Calculated properties

Q: What does r2SCAN give for Rb2CaH4 in I4/mmm (-1% biaxial strain in the (110) plane)?
A: The theoretical lowest direct bandgap is 3.776 eV.